DFT results

Task: estimate the r²SCAN result for an O atom (bonded to 1 In, 1 Ga and 1 Zn; 3.84 Å from the defect) at interstitial H (charge -1; as a hydroxyl; nearest metals Ga at 2.4 Å, Ga at 2.5 Å, Ga at 2.7 Å, In at 2.8 Å and Ga at 2.9 Å) in amorphous InGaZnO4 (remark: such values missed their lab check; a learned potential made the glass; it may ionize in a larger cell; metals trap two of the electrons, and in HSE06 such forms are almost never as stable as charge +1).
Answer: C_Q(¹⁷O) 4.12 MHz and quadrupolar asymmetry 0.61